Computed values

- Br6Cs2KY (P21/c, monoclinic): r²SCAN+rVV10 density 3.74 g/cm³, ΔE vs. competing phases 10 meV per atom, cohesive energy of the solid 3.70 eV/atom
- CoFeRuSi (F-43m, cubic): PBE density 8.39 g/cm³, ΔE vs. competing phases 21 meV per atom, cohesive energy of the solid 5.64 eV/atom, Fermi-level density of states 0.45 per eV per atom
- NaSe2Tl (I-42d, tetragonal): PBE density 4.78 g/cm³, cohesive energy of the solid 2.65 eV/atom
- BaMn4As3 (P4/mmm): r2SCAN density 5.72 g/cm³, cohesive energy of the solid 3.66 eV/atom, Fermi-level density of states 0.25 per eV per atom
- Cl6CuK2Pd (Pc, monoclinic): r²SCAN+rVV10 density 3.15 g/cm³, cohesive energy of the solid 3.22 eV/atom
- FeKO4Si (P63, hexagonal): r²SCAN+U+rVV10 density 2.94 g/cm³, ΔE vs. competing phases 5 meV per atom
- DyPt2SiZn (P4/nmm, tetragonal): PBE density 11.98 g/cm³, Fermi-level density of states 0.63 per eV per atom
- CoNaSe (Pmma, orthorhombic): r2SCAN density 4.84 g/cm³, ΔE vs. competing phases 219 meV per atom, cohesive energy of the solid 3.31 eV/atom, Fermi-level density of states 0.16 per eV per atom
- Cs2O7SrTa2 (I4/mmm, tetragonal): r2SCAN density 7.05 g/cm³, cohesive energy of the solid 6.21 eV/atom
- I10ThTl6 (C2/m, monoclinic): r2SCAN density 5.40 g/cm³, ΔE vs. competing phases 5 meV per atom, cohesive energy of the solid 2.77 eV/atom
- ClLi5Te2 (P3m1, trigonal): HSEsol density 3.04 g/cm³
- KSiO(BO3) (P321): r2SCAN density 2.25 g/cm³, ΔE vs. competing phases 111 meV per atom, cohesive energy of the solid 5.93 eV/atom